Computed values

When AuGaSe2 in P3m1 is calculated with PBE, the density of states within about 0.2 eV of the Fermi level is 0.300 states/eV per atom.